Computed values

Sr$_6$Au$_2$N [P2$_1$/c], gold-197 Mössbauer spectra by r2SCAN meta-GGA => quadrupole splitting (Au) 1.35 mm/s, field gradient Vzz (Au) 12.5 ×10²¹ V/m², field gradient's asymmetry (Au) 0.32